Computed values

Task: estimate the r²SCAN+rVV10 result for W3Se2 (I4/mmm, no. 139).
Answer: DOS within ~0.4 eV of E_F 0.676 states/eV per atom